zinc-blende MgSe in F$\bar{4}$3m, no. 216 by DSH => calculated minimum direct band gap 4.505 eV, median energy of optical transitions 8.149 eV [observed: band gap 4.05 eV (zinc blende, 300 K)]
HfFe$_4$Co in F$\bar{4}$3m, no. 216 by PBEsol => frequency of the lowest Γ-point optical mode (negative values denote imaginary frequencies) 115.2 cm^-1
monoclinic NiCo$_2$Se$_4$ in C2/m, no. 12 by RPA@r2SCAN => E$_f$ -0.30 eV/atom
Ga$_3$Al$_2$P$_4$Bi in R3m, no. 160 by PBEsol => calculated E$_{gap}$ 0.00 eV